clean RuO2(110) surface, ordered monolayer of the carboxylic acid C5H10O2 (R-COOH → RCOO* + H*, R = butyl, H* on a surface anion), molecular coverage 5.1 nm⁻², 2 per periodic cell by rev-vdW-DF2 (remark: this kind of calculation missed its lab check; r2SCAN+rVV10's magnetism here may be an artefact; such tilts were far too large; not every molecule is bonded to the surface; protons moved, so the layer isn't quite the equation's product; without spin, though the layer may be magnetic) -> average angle between the molecular tails and the surface normal 34 deg
clean tantalum (110) surface, ordered monolayer of the sulfonic acid C4H10O3S (R-SO3H → RSO3* + ½ H2, R = butyl), molecular coverage 3.72 nm⁻², 2 per periodic cell by rev-vdW-DF2 (remark: this kind of calculation missed its lab check; such tilts were far too large) -> average angle between the molecular tails and the surface normal 61 deg
bare TiN(100), ordered monolayer of the thiol C7H8S (R-SH → RS* + ½ H2, R = benzyl), 4.48 molecules per nm², 2 per cell by rev-vdW-DF2 (remark: this kind of calculation missed its lab check; such tilts were far too large) -> average angle between the molecular tails and the surface normal 18 deg
clean copper (110) surface, ordered monolayer of the amine C4H11N (R-NH2 → RNH2*, R = butyl), molecular coverage 4.46 nm⁻², 2 per periodic cell by rev-vdW-DF2 (remark: this kind of calculation missed its lab check; such tilts were far too large) -> average angle between the molecular tails and the surface normal 32 deg
clean iridium (111) surface, ordered monolayer of the phosphonic acid C18H39O3P (R-PO(OH)2 → RPO3H* + ½ H2, R = octadecyl), molecular coverage 4.49 nm⁻², 2 per periodic cell by rev-vdW-DF2 (remark: this kind of calculation missed its lab check; such tilts were far too large; a proton has passed between the heads, so the equation gives their average form) -> average angle between the molecular tails and the surface normal 37 deg
bare AlN(10-10), ordered monolayer of the sulfonic acid C4H10O3S (R-SO3H → RSO3* + H*, R = butyl, H* on a surface anion), 2.59 molecules per nm², 2 per cell by rev-vdW-DF2 (remark: this kind of calculation missed its lab check; such tilts were far too large) -> average angle between the molecular tails and the surface normal 58 deg
clean silver (111) surface, ordered monolayer of the phosphonic acid C7H9O3P (R-PO(OH)2 → RPO3H* + ½ H2, R = benzyl), molecular coverage 3.97 nm⁻², 2 per periodic cell by rev-vdW-DF2 (remark: this kind of calculation missed its lab check; such tilts were far too large) -> average angle between the molecular tails and the surface normal 45 deg
bare TiO2(110) in the rutile structure, ordered monolayer of the carboxylic acid C13H26O2 (R-COOH → RCOO* + H*, R = dodecyl, H* on a surface anion), molecular coverage 3.49 nm⁻², 2 per periodic cell by rev-vdW-DF2 (remark: this kind of calculation missed its lab check; sensitive to the slab's thickness; such tilts were far too large) -> average angle between the molecular tails and the surface normal 50 deg